CH3OH(ad) on an Ir(111) slab preloaded with 1.9 acac ligands per nm², 1.61 nm² cell, acac: acetylacetonate | optB88-vdW//rev-vdW-DF2 (remark: the same calculation in rev-vdW-DF2 missed its lab check on clean surfaces; the clean surface's cell may differ in width) | coverage-induced change in adsorption energy from the clean surface (positive if weaker): -0.13 eV
MoOCl4 on Al-precovered Mo(110) (14.3 Al/nm²), in-plane cell area 1.12 nm² | rev-vdW-DF2 (remark: this method missed its lab check on clean surfaces; it may split as it lands; an adsorbed state may be short-lived; the clean surface was searched harder than the layer) | coverage-induced change in adsorption energy from the clean surface (positive if weaker): 1.91 eV
adsorbed Al(C2H5)3 on Al3Sc(111) (mixed Al/Sc termination, N(CH3)2 precoverage 3.4 nm⁻²), in-plane cell area 1.16 nm² | optB88-vdW//rev-vdW-DF2 (remark: the same calculation in rev-vdW-DF2 missed its lab check on clean surfaces; it binds differently on the clean surface) | coverage-induced change in adsorption energy from the clean surface (positive if weaker): 0.70 eV
CH3CHOH adsorbed on Rh(111) precovered with hexafluoroacetylacetonate at 1.3 per nm², 1.57 nm² cell, hfac: hexafluoroacetylacetonate | RPBE//rev-vdW-DF2 (remark: the same calculation in rev-vdW-DF2 missed its lab check on clean surfaces; the clean surface's cell may differ in width) | coverage-induced change in adsorption energy from the clean surface (positive if weaker): -0.16 eV
CH3O adsorbed on Ru(0001) precovered with 3.1 Me-amd per nm², 1.59 nm² cell, Me-amd: N,N'-dimethylacetamidinate | RPBE//rev-vdW-DF2 (remark: the same calculation in rev-vdW-DF2 missed its lab check on clean surfaces; the clean surface's cell may differ in width) | coverage-induced change in adsorption energy from the clean surface (positive if weaker): 1.40 eV
Si2Cl6 on Si-terminated Mo3Si(110) with 8.9 preadsorbed Si atoms per nm², in-plane cell area 1.35 nm² | r2SCAN+rVV10//rev-vdW-DF2 (remark: the same calculation in rev-vdW-DF2 missed its lab check on clean surfaces; it binds differently on the clean surface) | coverage-induced change in adsorption energy from the clean surface (positive if weaker): 0.09 eV
CH2C(C)CH adsorbed on Al-terminated RuAl(100) precovered with 1.9 tmm per nm², 1.07 nm² cell, tmm: trimethylenemethane | RPBE//rev-vdW-DF2 (remark: the same calculation in rev-vdW-DF2 missed its lab check on clean surfaces) | coverage-induced change in adsorption energy from the clean surface (positive if weaker): 0.13 eV
SiHI2 adsorbed at 2.9 CH2CHCH2 nm⁻² precoverage on the Ni-terminated δ-Ni2Si(100) surface (axes b<a<c), in-plane cell area 1.05 nm² | rev-vdW-DF2 (remark: this method missed its lab check on clean surfaces; the layer rearranges into a higher form than its reference, and a lower one may exist; an adsorbed state may be short-lived) | coverage-induced change in adsorption energy from the clean surface (positive if weaker): 1.05 eV
SiH3CH3 adsorbed on Si-terminated IrSi(011) (axes b < a < c) precovered with 8.9 Cl per nm², 1.57 nm² cell | rev-vdW-DF2 (remark: this method missed its lab check on clean surfaces; it may split as it lands) | coverage-induced change in adsorption energy from the clean surface (positive if weaker): 0.12 eV
HI on Si-terminated tetragonal WSi2(112) with 6.4 preadsorbed I atoms per nm², in-plane cell area 1.24 nm² | RPBE//rev-vdW-DF2 (remark: the same calculation in rev-vdW-DF2 missed its lab check on clean surfaces; the surface itself rearranges; an adsorbed state may be short-lived) | coverage-induced change in adsorption energy from the clean surface (positive if weaker): 0.04 eV